DFT results

L12 ScPd3 (Pm-3m); rVV10; density of states within about 0.4 eV of the Fermi energy: 0.717 states/eV per atom
Hg<sub>2</sub>Mn<sub>3</sub>Se<sub>4</sub>Te (Imm2, orthorhombic); DFT-PBEsol; density of states within about 0.2 eV of the Fermi energy: 0.226 states/eV per atom; near-E<sub>F</sub> spin polarization: -27.45 %; maximum atom-resolved spin moment: 4.317 μB